Simulation summary

compound	space group	theory	remark	result
CuDy2Ge4O12	P-1	r2SCAN meta-GGA	4f levels left out; 4f moments left out	rate of change of the band gap with pressure 8.9 meV/GPa; computed volumetric deformation potential of the energy gap -0.84 eV; relative change in magnetic moment per unit volumetric strain, (dM/M)/(dV/V) 0.04; incompressibility K 94.7 GPa
Ba4AsI2Cl	P2/m	HSE06 hybrid DFT	-	computed bandgap energy 0.00 eV
Pd2RhSn	I-4m2	r2SCAN meta-GGA	-	bulk resistivity times mean free path along the axis where the product is largest 13.5 ×10⁻¹⁶ Ω m²
AlZnRh2Y2	Ibam	r2SCAN meta-GGA	-	Y 4d orbital occupancy per atom 2.0; centre of gravity of the occupied Y 4d states with respect to the Fermi energy -2.16 eV; Rh 4d orbital occupancy per atom 8.6; centre of gravity of the occupied Rh 4d states with respect to the Fermi energy -2.59 eV; Zn 3d orbital occupancy per atom 9.9; centre of gravity of the occupied Zn 3d states with respect to the Fermi energy -7.38 eV
Zn2Rh3Np	P-3m1	r2SCAN meta-GGA	-	lightness (L*) 79; a* coordinate in CIELAB color space -1; b* value 2; CIELAB chroma C* 3
CsTh2P3O12	C2/c	r2SCAN meta-GGA	-	electric field gradient (EFG) Vzz at cesium nuclei 11.0 ×10²¹ V/m²; electric field gradient asymmetry η at the cesium nucleus 0.23; abs(CQ) for Cs 0.909 MHz; highest pure quadrupole resonance frequency of cesium 0.194 MHz; electric field gradient (EFG) Vzz at thorium nuclei -22.6 ×10²¹ V/m²; electric field gradient asymmetry η at the thorium nucleus 0.07
ScLiSe2	R-3m	r2SCAN meta-GGA	-	energy above the hull (EAH) 0.0 meV atom⁻¹; cohesive energy per atom 4.50 eV/atom; volumetric mass density 4.22 g cm⁻³
Ni4Sc3P4	Immm	r2SCAN meta-GGA	-	R(450 nm) 46 %; R(550 nm) 49 %; R(633 nm) 50 %; R(650 nm) 49 %
IrCo2Nb	Cmcm	r2SCAN meta-GGA	-	bulk modulus K 219 GPa
NaAuF4	I4/mcm	r2SCAN meta-GGA	-	electric field gradient (EFG) Vzz at sodium nuclei 0.46 ×10²¹ V/m²; electric field gradient asymmetry η at the sodium nucleus 0.00; abs(CQ) for Na 1.15 MHz; highest pure quadrupole resonance frequency of sodium 0.576 MHz; electric field gradient (EFG) Vzz at fluorine nuclei 21.7 ×10²¹ V/m²; electric field gradient asymmetry η at the fluorine nucleus 0.08
Ti2RbCl6	C2/m	r2SCAN+U+rVV10	-	Weiss temperature 487 K
iron dibromide	C2/m	r2SCAN+U+rVV10	-	effective hole mass for density of states calculations 6.9 mₑ; effective density of states for holes at T = 300 K 4.5e+20 cm^-3; splitting between the top valence band and the next same-spin band 0.02 eV